PBE+D3 run on Cs2S3 (Cmc21, orthorhombic) finished: calculated band gap = 1.39 eV
rSCAN run on BaCuF4 (Cmc21, orthorhombic), +3% biaxial strain in the (001) plane, other dimensions held finished: net spin moment = 0.17 μB/atom
GGA-PBEsol run on TaNbW5Mo (R3m, rhombohedral), +1.6% biaxial strain in the (0001) plane finished: density of states within about 0.2 eV of the Fermi energy = 0.398 states/eV per atom, elastic strain energy = 11.29 meV per atom, average of the two in-plane principal stresses (tension taken as positive) = 7.237 GPa
HSE06@PBE run on Ta3NbO10 (Pm, monoclinic), +4.5% biaxial strain in the (100) plane finished: calculated direct band gap = 3.835 eV
HSE06@PBE run on Ba2AgSb (Fm-3m, cubic) finished: calculated band gap = 0.53 eV
GGA-PBEsol run on Bi2Sb2P3Br3 (Cm, monoclinic) finished: V/N = 28.9 Å³/atom
PET-MAD-S 1.6 (machine-learned potential) run on Bi2Al4O9 (Pbam, orthorhombic), -1% biaxial strain in the (001) plane finished: elastic strain energy = 1.928 meV per atom, average of the two in-plane principal stresses (tension taken as positive) = -2.597 GPa
LDA run on Sr2HfNbO6 (P4/mmm, tetragonal) (remark: doubtful: it includes the strain energy of another functional's geometry) finished: heat of formation = -3.45 eV/atom